Computed values

- AlCl3 on the siloxane-terminated α-quartz SiO2(0001) surface, 0.70 intact molecules per nm²: r2SCAN+rVV10 (remark: not checked against measurements; counts from the monomer, though the vapour can be largely dimers) adsorption energy (negative if bound) -0.75 eV